Computed values

r²SCAN+rVV10 on rescaled PBEsol geometries predicts that a (100)-oriented molybdenum surface (#229) (unreconstructed) (remark: not checked against measurements) has a surface energy of 3.85 J/m^2. In the lab, Mo (bcc, Im-3m) shows a mean surface energy of 2.2 J/m².
LAK on r²SCAN geometries gives an O atom (bonded to 2 Ga and 1 Zn; 2.87 Å from the defect) at an O vacancy holding one H (charge +1; as H on metal; the missing O was bonded to 3 Ga; nearest metals Ga at 2.0 Å, Ga at 2.4 Å, Ga at 2.5 Å, Ga at 3.1 Å and Zn at 3.5 Å) in amorphous Ga-Zn oxide (Ga:Zn = 5:1) (remark: such values missed their lab check; a learned potential made the glass) a C_Q(¹⁷O) of 5.14 MHz.
transition-state theory on optB88-vdW//r²SCAN+rVV10 gives the reaction HfCl4 → HfCl3* + Cl* at a full inhibitor layer of (dimethylamino)trimethylsilane (bound by SiMe3(NMe2) + H* → SiC3H9* + C2H7N; 3.4 per nm²) on a-InGaZnO₄ (6.9 OH/nm²) (1.16 nm² cell, gas at 10 Pa) (remark: not checked against measurements; from a constrained structure, not a true saddle; one patch of a glass that a learned potential made; the product can fall back, so it assumes a further step that takes 1 s; the slab has a lower form; with estimated vibrations) a lg(r_net / s⁻¹) per site, competing pathways excluded, T = 150 °C of -22.4, a lg(r_net / s⁻¹) per site, competing pathways excluded, T = 250 °C of -20.8 and a lg(r_net / s⁻¹) per site, competing pathways excluded, T = 350 °C of -19.7.
PBEsol on r²SCAN geometries predicts that vacancy-mediated Mo diffusion in copper dialuminide (#140) (on Al's site, paired with a vacancy of Al) (remark: the same calculation in r2SCAN missed its lab check) has an Ea for diffusion at constant cv of 0.84 eV.
RPBE//rev-vdW-DF2 predicts that the surface reaction cyclo[CH₂CH₂CH₂CH₂CH₂CH₂CH₂CH₂](ads) → cyclo[CH₂CH₂CH₂CH₂CH₂CH₂CH₂CH](ads) + H(ads) on Rh(111) (remark: not checked against measurements) has a reaction energy relative to isolated adsorbed species, without coadsorbate interactions of 0.57 eV.
DFT (r2SCAN) predicts that S_{O} in α-quartz silica (#154) (charge +2, atom: O with 1 S at 1.78 Å and 2 Si at 1.80 to 1.86 Å, 1.8 Å from the defect) (remark: metastable, as the same atoms form a lower defect) has a ground-state Bader charge of O of -1.35 e and a Bader charge difference Δq of O (defective minus pristine crystal) of 0.27 e.
r²SCAN on HSE06 geometries gives a vacancy of N next to interstitial H in h-BN (P63/mmc) (at the measured lattice, charge +1, spin 1/2, about Cs symmetry) (remark: this charge is never the stable one) a combined contribution of all boron atoms to the net spin magnetisation of 0.74 electrons, a combined contribution of all hydrogen atoms to the net spin magnetisation of 0.12 electrons and a combined contribution of all nitrogen atoms to the net spin magnetisation of 0.14 electrons.
vdW-DF2 predicts that N₂H₄ on clean Ru(0001) (coverage 0.99 per nm², intact) has a shortest N-Ru bond length between adsorbate and surface of 2.30 angstrom.